Simulation summary

According to DFT-r2SCAN, Ag₄RuO₅ (P4/mbm, tetragonal) has a net magnetization of 0.00 Bohr magnetons per atom.
According to DFT-r2SCAN, TlMgGaF₆ (Imma, orthorhombic) has a mass density of 5.21 g cm⁻³, a decomposition energy (negative if stable) of 0 meV atom⁻¹ and an E_coh of 4.36 eV/atom.